a-InGaZnO₄ (cooling rate 3 K/ps), In atom (bonded to 6 O; 4.00 Å from the defect) at an O vacancy (charge +2; the missing O was bonded to 2 In and 1 Ga; nearest metals In at 2.5 Å, In at 2.6 Å, Ga at 2.6 Å, Ga at 3.2 Å and Zn at 3.2 Å) by r2SCAN (remark: such values missed their lab check, which had only other elements; a learned potential made the glass) => ¹¹⁵In quadrupolar coupling constant C_Q 250 MHz, EFG asymmetry parameter η 0.37
zinc-blende gallium arsenide, defect pair of a sulfur-for-arsenic substitution and a silicon-for-arsenic substitution (S(As)–Si(As)), charge 0, Cs symmetry, local vibrational mode: the highest of 3 by PBEsol at r2SCAN's lattice => vibrational wavenumber in the harmonic approximation using a cell with 64 sites and a single k point 380 cm-1
AlCl3 adsorbed on chlorinated monoclinic HfO2(-111), with 2.3 terminal Cl and 6.9 bridging Cl per nm², coverage 0.76 per nm², intact by HSE06-D3//r2SCAN+rVV10 (remark: not checked against measurements) => adsorption energy with respect to 1/2 Al₂Cl₆(g) -0.48 eV
N dangling bond (backed by three Ga) with O in place of the N near the interface of SiO2 on the polar faces of GaN, depth 1.1 Å in the GaN, N-polar (0001̄) face against SiO₂, interface 2 by HSE06 (remark: one site in one model) => total spin magnetisation in charge state 0 0.00 μ_B, shortest bond length of the O atom, to Ga, charge state 0 1.884 Å, net atomic charge on the O atom from IAO population analysis, charge state 0 -0.73 e
gas-phase reaction Al(CH3CH(CH2)CH3)2(Me-amd) → Al(CH3CH(CH2)CH3)(Me-amd) + CH3CH(CH2)CH3, Me-amd: N,N'-dimethylacetamidinate by ωB97M-V//PBE0-D3(BJ) (remark: not checked against measurements) => reaction enthalpy Δ_rH at T = 298 K 355.2 kJ/mol
monolayer MoS₂ with 2.9 O per nm² adsorbed, periodic surface cell, 1.40 nm² in area by r2SCAN+rVV10 (remark: this coverage is unstable against its neighbours, or a lower structure was missed) => average Bader charge on added O atoms coordinated to 1 S -1.20 e, average O–S bond length of added O bonded to 1 S 1.469 Å
antiparallel bilayer of ZrS2 on H-MoTe2 in AbA CbA stacking, atomic planes listed from the bottom, A/B/C for anions, layers strained to share one in-plane unit cell by optB86b-vdW (remark: not checked against measurements; rough, as the gap is nearly or fully closed; sensitive to the choice of valence shells) => energy relative to AbA BaC stacking -21.42 meV per unit cell, interlayer distance between facing atomic planes 3.093 Å
amorphous In-Ga oxide (In:Ga = 2:1), O atom (neighbours Ga at 1.87 Å (which has 4 O), In at 2.10 Å (3 O), In at 2.22 Å (6 O), In at 2.56 Å (6 O); 4.02 Å from the defect) at an O vacancy holding one H (charge 0; as H on metal; the missing O was bonded to 2 In and 2 Ga; nearest metals Ga at 1.9 Å, Ga at 2.1 Å, In at 2.2 Å, In at 2.6 Å and Ga at 3.4 Å) by HSE06 on r2SCAN geometries (remark: a learned potential made the glass; it may ionize in a larger cell; this form is never the stable one in HSE06) => local s spin magnetization inside the PAW sphere 0.005 electrons, p contribution to the atom's net spin in its projector augmented-wave (PAW) sphere 0.045 electrons
first transition state in the aqueous cleavage of the Si-O bond of SiH(SiH3)2-OH (a cluster model of silicon) by F⁻, 3 further explicit waters, etchant at 1 mol/L, associative path; at this point: Si-F forms by B3LYP-D4/C-PCM => internuclear distance of the scissile Si–O bond to the leaving group 1.703 Å, imaginary frequency magnitude 103 cm-1, internuclear distance of the nascent Si–F bond 2.155 Å, angle between the incoming and leaving groups at the reaction center 81 °
the gas-phase dissociative ionization e⁻ + triaz → (CH3)2CHNNN + iPr⁺ + 2 e⁻, parent molecule: the neutral radical of the 1,3-diisopropyltriazenido ligand by PBE0-D3(BJ)//ωB97X-D3(BJ) (remark: not checked against measurements) => 0 K thermochemical threshold energy 8.05 eV
Ga-Zn-O in the amorphous phase (Ga:Zn at. ratio 2:1), Ga atom (bonded to 4 O at 1.80 to 1.91 Å), pristine, quenched model 2 by HSE06 on r2SCAN geometries (remark: such values missed their lab check; a learned potential made the glass) => C_Q(⁷¹Ga) -15.9 MHz
dehydrated amorphous SiO₂ with strained, exposed Si sites and 1.4 free OH/nm², O atom (bonded to H and C; donating an H bond to O) of intact adsorbed EtCOOH, coverage = 0.69/nm2 by r2SCAN ΔSCF on r2SCAN+rVV10 geometries (remark: not checked against measurements; one small patch, and a learned potential made the glass; the surface is metastable, as it has a lower form; at best metastable, as a reacted form is lower) => core-level O 1s binding-energy shift (relative to O bonded to H and C in gaseous EtCOOH) -0.15 eV, initial-state part of the O 1s shift (relative to O bonded to H and C in gaseous EtCOOH) 1.18 eV, final-state (screening) part of the O 1s shift (relative to O bonded to H and C in gaseous EtCOOH) -1.33 eV
C₂H₄* → CH₂CH* + H* on the Si-terminated (101̄1) surface of hexagonal MoSi₂ by rev-vdW-DF2 (remark: this method missed its lab check) => forward barrier E_a,fwd, referenced to the adsorbed reactant 0.75 eV, apparent activation energy relative to the gas-phase reactant -0.69 eV
polar orthorhombic (Pca21) HfO2 with Ca on 3.12% of the cation sites and compensating vacancies on 1.56% of the O sites, (001) film at -1% biaxial strain, one quasi-random Hf31CaO63 cell, uniform polarization reversal with oxygen crossing the cation planes, through Pbcm by HSE06 on r2SCAN+rVV10 geometries (remark: not checked against measurements) => transition-state energy for polarization switching, relative to the initial polar state 184.7 meV per formula unit
alpha-alumina, defect pair of a carbon-for-aluminum substitution and a carbon-for-aluminum substitution (C(Al)–C(Al)), charge +2, atom: C with 3 O at 1.27 to 1.32 Å, part of the defect by r2SCAN ΔSCF (remark: such values missed their lab check) => C 1s BE shift due to initial-state effects, relative to the C-on-Al defect at q = +1 -0.06 eV
In-Zn-O in the amorphous phase (In:Zn at. ratio 5:1), In atom (bonded to 5 O at 2.08 to 2.19 Å), pristine, quenched model 2 by LAK on r2SCAN geometries (remark: such values missed their lab check, which had only other elements; a learned potential made the glass; the sign means little, as η is near 1) => ¹¹⁵In quadrupolar coupling constant C_Q 238 MHz
SiH₃F adsorbed on the Si-terminated Mo₃Si(110) surface by rev-vdW-DF2 => shortest Si–Mo bond length between adsorbate and surface 2.62 Å, shortest bond between an Si atom of the adsorbate and an Si atom of the surface 2.70 Å, shortest H–Mo bond length between adsorbate and surface 1.81 Å, F–Si bond length in the adsorbate 1.63 Å, d_max(Si-H) within the adsorbate 1.70 Å
molybdenum phosphide (MoP) [P6̄m2, #187], free-standing (112̄0) slab, 0.65 nm thick,, 4 monolayers, 300 K, transport along [0001], projected onto atomic spheres by r2SCAN => fraction of the ballistic conductance carried by layer 1 from the top (Mo/P) 33.5 %, fraction of the ballistic conductance carried by layer 2 from the top (Mo/P) 16.5 %
N_O defect in a-In-Ga-Zn-O with a cation ratio of In:Ga:Zn = 1:4:1, at the oxygen site whose three bonds to gallium measured 1.83, 1.87 and 1.97 Å before defect formation by HISS (remark: a learned potential made the glass; not checked against measurements, and a related check on crystals missed; a single hole may be bound too weakly; one site in one model) => U_eff -0.04 eV
reactant complex (RC) of MoCl₅(g) + B(OH)(OSiH₃)₂(g) → Mo(OB(OSiH₃)₂)Cl₄(g) + HCl(g), doublet; second reactant: a molecular model of boron's hydroxyl; surface modeled: silica by PBE0-D3(BJ)//ωB97X-D3(BJ) (remark: not checked against measurements) => 298 K enthalpy referenced to the isolated reactants -43.1 kJ/mol
phenol adsorbed on hydroxylated anatase TiO2(001), with 4.7 terminal OH per nm², non-dissociative adsorption, θ = 0.78 nm⁻² by r2SCAN+rVV10 (remark: the real surface's reconstruction is left out) => q_ads (Bader, net) 0.03 e, adsorption-induced vacuum level shift 0.12 eV
diffusion of the Ti vacancy along the metastable form of the coincidence interface of C54 TiSi2(001) with N-terminated wurtzite AlN(000-1), 4:9 surface cell match, 0.1° rotation, AlN strained by 2.5% and 1.9%, a < b < c setting by PBEsol (remark: the same calculation in r2SCAN missed its lab check; an idealized interface; the clean interface may be only metastable) => energy change on moving the defect from bulk TiSi₂ to the boundary (negative if energetically favourable) -2.39 eV
amorphous In-Ga-Zn oxide (In:Ga:Zn = 5:1:3), Zn atom (bonded to 4 O; 3.36 Å from the defect) at interstitial H (charge -1; as H on metal; nearest metals In at 1.8 Å, Zn at 1.9 Å, In at 2.3 Å, Ga at 2.5 Å and Zn at 3.4 Å) by r2SCAN (remark: not checked against measurements; a learned potential made the glass; usually not the lowest form at this charge; without the cell's charged background, about 0.2 eV higher per unit of positive charge; with the core hole its sign may differ) => initial-state Zn 1s core-level shift (CLS) from the mean Zn binding energy in the defect-free film -0.32 eV, initial-state Zn 1s core-level binding energy shift relative to the same atom in the defect-free structure -0.07 eV
tetragonal BaTiO3 [P4mm], Cu on Ti's site by DD-RSH-CAM (remark: the perfect host is probably unstable at 0 K) => shortest Cu–O separation, defect charge -1 2.07 Å, Cu dopant offset from the lattice site at q = -1 0.16 Å, shortest Cu–O separation, defect charge -2 2.06 Å, Cu dopant offset from the lattice site at q = -2 0.09 Å, shortest Cu–O separation, defect charge -3 2.16 Å, Cu dopant offset from the lattice site at q = -3 0.04 Å
Zn and Hf co-doped wurtzite Al₀.₆₇Sc₀.₃₃N (4.17% and 4.17% of cation sites, respectively), cell and ions relaxed to zero stress, single Al₂₈Sc₁₆Hf₂Zn₂N₄₈ SQS cell by r2SCAN+rVV10 => mean Z*_⊥(Zn), perpendicular to c 1.81 e, average Born effective charge of Zn along the c axis 1.87 e, mean Z*_⊥(N), perpendicular to c -2.78 e, average Born effective charge of N along the c axis -2.97 e
copper (Cu) [Fm3̄m, #225], substitutional Mo on the Cu site at the 1/2⟨110⟩ 60° dislocation, b = 1/2⟨110⟩, line direction ⟨110⟩, slip plane (111), defect spacing of 7.6 Å along the line by PBEsol => bulk value of the shortest Mo bond length 2.54 Å, Löwdin atomic charge on Mo (bulk) -0.56 e
RuAl [Pm-3m], antiphase boundary on (110), with a shift of 1/2[1-11], after sliding sideways from the ideal structure by PBEsol on r2SCAN geometries (remark: the same calculation in r2SCAN missed its lab check) => fault energy per unit area 592 mJ/m²
Pt in place of one Si atom in the top plane of the Ni/Si-terminated NiSi(010) surface, axes b < a < c by r2SCAN+rVV10 on rescaled rev-vdW-DF2 geometries (remark: the same calculation in rev-vdW-DF2 missed its lab check on pure metals) => substitution energy of Pt for Si relative to bulk Pt and bulk Si 0.54 eV, energy of the impurity at this site relative to the same kind of site 5.0 Å deep (negative means more stable here) -1.07 eV
the reaction hfac* + O* → CF3C(O)CC(CF3)O* + OH* on Rh(111), hfac: hexafluoroacetylacetonate by rev-vdW-DF2 (remark: this method missed its lab check) => E_a relative to separately adsorbed reactants 1.44 eV
F impurity at the bcc-Mo Σ19(116)[11̄0] STGB, substitutional at a Mo site 0.4 Å from the GB plane, one solute per 0.61 nm² by r2SCAN (remark: this method missed its lab check; the solute relaxes over 1 Å off that site) => segregation energy relative to a substitutional site in bulk Mo (negative = favorable segregation) -2.55 eV
amorphous In2O3, In atom (with a share of the trapped electrons; neighbours O at 2.10, 2.18, 2.19 and 2.25 Å; nearest metal In at 2.83 Å; 3.87 Å from the defect) at interstitial H (charge -1; as a hydroxyl; nearest metals In at 2.6 Å, In at 2.7 Å, In at 2.8 Å, In at 2.8 Å and In at 3.1 Å) by r2SCAN (remark: such values missed their lab check, which had only other elements; a learned potential made the glass; it may ionize in a larger cell; metals trap two of the electrons, and in HSE06 such forms are almost never as stable as charge +1; includes a lasting rearrangement of the glass) => ¹¹⁵In quadrupolar coupling constant C_Q -190 MHz, EFG asymmetry parameter η 0.83
(110)-oriented silicon with hydrogen surface termination outside the reaction site, band of the antisymmetric deformation of CH3 bonded to Si (2 modes per cell) at the reacting site before the step SiH2CH3* → SiH* + CH4(g) (at two bonded surface atoms (Si-SiH2CH3 and Si-H)), computational cell 1.3 nm² in area by rev-vdW-DF2 => ω_harm (intensity-weighted mean) 1403 cm-1